Simulation summary

Calculations on Cd_In in bixbyite indium oxide [Ia-3, cubic] (charge 0, spin 1/2, on the In site with 6 O at a mean 2.19 Å, about C2 symmetry, nucleus: In with 6 O at 2.14 to 2.23 Å, 4.33 Å from the atom with the most spin, mean of 2 alike) with DFT-HSE06 (remark: the isotropic part lacks core polarization) yield an A_iso(¹¹⁵In) of -32.4 MHz and a b(¹¹⁵In) (A∥ = a + 2b) of -0.63 MHz.